1. tetragonal WTa2(110) surface (space group I4/mmm), WTa2 termination above WTa2: r²SCAN outer atoms move out from slab middle (Ta) -0.08 Å, outer atoms move out from slab middle (W) -0.08 Å
2. GdAl0.75Sc0.25O3 (space group Pnma), random alloy: r²SCAN energy of formation -3.61 eV/atom
3. tetragonal Au2Gd5Sb(110) surface (space group I4/mcm), half a plane of Gd termination above Gd2Sb2: r²SCAN work function 3.06 eV
4. monoclinic HfO2 (space group P21/c), Ca_Hf–N_O pair: PBE0 binding energy (positive if they attract) (Ca_Hf(-2) + N_O(+4) → Ca_Hf–N_O(+2)) 2.71 eV, binding energy (positive if they attract) (Ca_Hf(-2) + N_O(+2) → Ca_Hf–N_O(0)) 1.46 eV, binding energy (positive if they attract) (Ca_Hf(-2) + N_O(0) → Ca_Hf–N_O(-2)) 0.13 eV, binding energy (positive if they attract) (Ca_Hf(-2) + N_O(-1) → Ca_Hf–N_O(-3)) -0.79 eV
5. cubic Sc2O3 (space group Ia-3), interstitial Ru: DD-RSH-CAM (remark: further charges may be stable) emission width at 300 K (hole capture at charge +1) 0.80 eV
6. Mn2CoAl (space group F-43m), neutral Co vacancy, Co-rich: r²SCAN unrelaxed formation energy 1.60 eV, change of net moment -2.8 μB
7. monoclinic ZrO2 (space group P21/c), La_Zr–Sr_Zr pair: HSE06 (remark: the host may rearrange around La_Zr–Sr_Zr(0); shallow levels aren't counted) highest stable charge 0 e
8. orthorhombic ScCuBaS3 (space group Cmcm), Mg_Cu defect, in the growth that favours it most: r²SCAN with HSE06 band edges formation energy with Fermi level in mid gap 0.36 eV